{"formula": "NbPd2", "sg": "I4/mmm, #139", "xc": "hybrid DFT (HSE06)", "min. optical phonon freq. at Γ (imag. as negative) [cm⁻¹]": 142.5}
{"formula": "CdZn2HgSeTe3", "sg": "Cm, #8", "xc": "hybrid DFT (HSE06)", "min. optical phonon freq. at Γ (imag. as negative) [cm⁻¹]": 27.39}
{"formula": "H5NBr2", "sg": "Imm2, #44", "case": "on the lattice of H5NCl2", "xc": "HSE06+D3", "min. optical phonon freq. at Γ (imag. as negative) [cm⁻¹]": 69.65}
{"formula": "Cu3ZnGa2", "sg": "P4/mmm", "xc": "MACE-MPA-0 (machine-learned potential)", "min. optical phonon freq. at Γ (imag. as negative) [cm⁻¹]": 70.87}
{"formula": "NbPtGe", "sg": "P2_1/m, #11", "xc": "DFT-PBEsol", "min. optical phonon freq. at Γ (imag. as negative) [cm⁻¹]": 87.42}
{"formula": "TiVRu2Si4", "sg": "P4/mmm, #123", "case": "on the lattice of TiVNi2Si4", "xc": "DFT (r2SCAN)", "min. optical phonon freq. at Γ (imag. as negative) [cm⁻¹]": 103.4}
{"formula": "InGa2AlAs4", "sg": "Pmm2", "case": "+2.4% biaxial strain in the (100) plane", "xc": "SevenNet-0 (machine-learned potential)", "min. optical phonon freq. at Γ (imag. as negative) [cm⁻¹]": 52.00}
{"formula": "LaFeSi3", "sg": "I4mm, #107", "xc": "HSE12s", "min. optical phonon freq. at Γ (imag. as negative) [cm⁻¹]": 148.8}